crystal & space group & case & method & lowest optical phonon at the zone centre (negative if imaginary) [cm⁻¹] \\
\hline
RhLaP & P6$_{3}$/mmc & - & DFT (r2SCAN) & 42.77 \\
defect zinc blende Si$_{3}$P$_{4}$ & - & - & PET-OMat-S (machine-learned potential) & 167.4 \\
AuBe5-type Ni$_{5}$U & - & biaxially strained by +3% in the (001) plane, cell otherwise fixed & DFT (PBEsol) & 84.90 \\
In$_{2}$CaO$_{4}$ & Fd$\bar{3}$m & - & BEEF-vdW & 90.26 \\